{"formula": "a free-standing (111) film of 5 cation layers cut from polar orthorhombic (Pca21) HfO2", "case": "polar axis c, 1×2 cell, with 1 × (OH⁻ added on the positive face and H⁺ added on the negative face) per 90 Å² cell", "xc": "LDA on r²SCAN+rVV10 geometries", "remark": "not checked against measurements; includes the effect of the field from its faces' net charge", "excess energy per surface area (mean of both faces, relative to the crystal and free H2O at 0 K) [J/m²]": 1.388, "energy relative to the bulk monoclinic (P21/c) phase and free H2O at 0 K [meV per cation]": 437.8, "energy change from the bare film (per pair of charges put on the faces, taking up H2O, negative if favorable) [eV]": -3.146}